the product complex of the gas-phase reaction MoF6 + Si(NH2)3 → MoF5 + SiF(NH2)3, doublet; second reactant: a molecular model of a K centre, which is a threefold Si with an unpaired electron; surface modeled: silicon nitride | ωB97M-V//ωB97X-D3(BJ) (remark: not checked against measurements) | H_rel (298 K, separated reactants as zero): -474.9 kJ/mol
product complex of the gas-phase silylation Rh(CH2CHCHCH2)Cp + SiH4 → Rh(CH2CHCHCH2)(SiH3) + CpH, singlet | PW6B95-D3(BJ)//ωB97X-D3(BJ) (remark: not checked against measurements) | H_rel (298 K, separated reactants as zero): 8.3 kJ/mol
ligand-exchange intermediate for RuCl4(g) + BH3(g) → RuHCl3(g) + BH2Cl(g), singlet, with both the old and the new bonds | PW6B95-D3(BJ)//ωB97X-D3(BJ) (remark: not checked against measurements; a ground state's spin is unsure) | H_rel (298 K, separated reactants as zero): -98.7 kJ/mol
product complex of the gas-phase protolysis Ru(EtCp)(dmpd) + CH3OH → Ru(CH3O)(dmpd) + EtCpH, singlet; EtCpH: 1-ethylcyclopentadiene, dmpd: 2,4-dimethylpentadienyl | ωB97M-V//ωB97X-D3(BJ) (remark: not checked against measurements) | H_rel (298 K, separated reactants as zero): 131.4 kJ/mol
the product complex of the gas-phase ligand exchange AlH(CH3)2 + Al(C2H5)3 → Al(C2H5)(CH3)2 + AlH(C2H5)2, singlet | ωB97M-V//ωB97X-D3(BJ) (remark: not checked against measurements) | H_rel (298 K, separated reactants as zero): -115.4 kJ/mol
reactant complex of the gas-phase protolysis CuCl + CH3CH(CH3)OH → Cu(CH3CH(CH3)O) + HCl, singlet | PBE0-D3(BJ)//ωB97X-D3(BJ) (remark: not checked against measurements) | H_rel (298 K, separated reactants as zero): -127.8 kJ/mol
reactant complex of the gas-phase oxidative addition Ir(EtCp) + HCl → IrH(EtCp)Cl, triplet | PBE0-D3(BJ)//ωB97X-D3(BJ) (remark: not checked against measurements; strong spin-orbit coupling is left out) | H_rel (298 K, separated reactants as zero): -87.5 kJ/mol
reactant complex of the gas-phase reaction HfCp2Cl2 + Si(OH)(NH2)3 → Hf(OSi(NH2)3)CpCl2 + CpH, singlet; second reactant: a molecular model of a silanol on nitride; surface modeled: silicon nitride | ωB97M-V//ωB97X-D3(BJ) (remark: not checked against measurements) | H_rel (298 K, separated reactants as zero): -41.4 kJ/mol